Computed values

ωB97M-V//ωB97X-D3(BJ) run on gas-phase reaction CoCl(CO)3⁻ → Co(CO)3 + Cl⁻ (remark: not checked against measurements) finished: energy change on dissociation at 0 K = 1.72 eV
RPBE + Boltzmann transport with electron-phonon scattering run on Na (space group No. 229) finished: phonon-limited electrical resistivity at 295 K = 4.42 uOhm cm, phonon-limited electron mean free path at 295 K, calculated as ρλ divided by the phonon-limited resistivity = 33.4 nm
r2SCAN run on incorporated water (one molecule, as H2O or two hydroxyls) in amorphous In-Ga-Zn-O with [In]:[Ga]:[Zn] = 5:1:6, charge 0, as two hydroxyls, with O bonded to Zn at 2.06 Å, In at 2.23 Å, In at 2.42 Å, and O bonded to Zn at 1.93 Å, Zn at 1.98 Å, Zn at 2.13 Å (remark: a learned potential made the glass) finished: harmonic wavenumber of the highest localised defect vibration (host immobilised) = 3242 cm⁻¹, mean atoms-in-molecules (AIM) charge of that oxygen = -1.31 e
RPBE//rev-vdW-DF2 run on CH3CHOH on Ru(0001) precovered with 1.3 ethylbenzene molecules per nm², 1.59 nm² cell, PhEt: ethylbenzene (remark: the same calculation in rev-vdW-DF2 missed its lab check on clean surfaces; the clean surface's cell may differ in width) finished: adsorption energy penalty vs. the clean surface (positive = weaker binding) = 0.21 eV
harmonic transition-state theory on rev-vdW-DF2 run on elementary step NH3* + O* → NH2* + OH* on Al/Co-terminated CoAl(110) (remark: this method missed its lab check on barriers; a lower minimum lies just before the saddle) finished: log10(kf/s⁻¹) at 200 °C, per site at unit coverages = 4.1, log10(kf/s⁻¹) at 300 °C, per site at unit coverages = 5.6, log10(kf/s⁻¹) at 400 °C, per site at unit coverages = 6.6
DD-PBE0 on HSE06 geometries run on Si2N2O (space group Cmc21), vacancy of O next to a vacancy of O, charge -1, spin 1/2, about Cs symmetry, nucleus: N with 3 Si at 1.72 to 1.83 Å, 1.83 Å from the atom with the most spin, mean of 2 alike finished: isotropic hyperfine parameter A_iso of ¹⁴N = 16.0 MHz, ¹⁴N anisotropic hyperfine constant b (A∥ = a + 2b) = 0.84 MHz, e²Qq/h (¹⁴N) = -2.38 MHz, spin-up minus spin-down electron count in the atom's Voronoi cell = 0.024 electrons
r2SCAN on HSE06 geometries run on α-quartz SiO2, (V_Si–H_i) defect complex, charge -2, spin 1/2, about C1 symmetry, nucleus: Si with 5 O at 1.63 to 1.87 Å, 1.64 Å from the atom with the most spin finished: spin-up minus spin-down electron count in the atom's Voronoi cell = -0.014 electrons
detailed balance with unit sticking on r2SCAN+rVV10//rev-vdW-DF2 run on WO2F2 on the (110) surface of tungsten (remark: the same calculation in rev-vdW-DF2 missed its lab check on binding energies) finished: log10 of the rate constant for desorption in s⁻¹ at 200 °C = -27.9, log10 of the rate constant for desorption in s⁻¹ at 300 °C = -20.0, log10 of the rate constant for desorption in s⁻¹ at 400 °C = -14.4